formula  symmetry  functional  energy of formation [eV/atom]  expt.
TaKSe3  Pnma, #62  DFT (r2SCAN)  -1.10  -
TaHf3N2  Cmcm, #63  DFT (r2SCAN)  -1.24  -
CsGe4BSe10  I-4, #82  r2SCAN+rVV10  -0.41  -
Zr6Sc15CsB24Sb6N6  P-62m, #189  DFT (r2SCAN)  -1.15  -
Al13Pd7  Pm, #6  DFT (r2SCAN)  -0.68  -
Rh2Na4As4H  P4/mnc, #128  r2SCAN+rVV10  -0.48  -
Y3O3(O2)2  Cm  r2SCAN+rVV10  -2.85  -
Co2Ni2Ga  I4/mmm  DFT (r2SCAN)  -0.12  -
cadmium silicon phosphide (CdSiP2)  Pna2_1, #33  DFT (r2SCAN)  -0.29  CdSiP2 (I-42d): formation enthalpy = -108.8 kJ/mol
ordered Mg0.6Zn0.4O  I4/mmm, #139  DFT (r2SCAN)  -2.40  -
Zn3K3As2P  Cmcm, #63  DFT (r2SCAN)  -0.60  -
AgYBaTe3  Cmcm, #63  r2SCAN+rVV10  -1.49  -
Cu7V10Mg  Amm2, #38  DFT (r2SCAN)  0.02  -
Ce3O  P6_322, #182  DFT (r2SCAN)  -1.40  -
Si39C41  Pm, #6  hybrid DFT (HSE06)  -0.23  -
TiGe2O6  Pbcn, #60  DFT (r2SCAN)  -2.29  -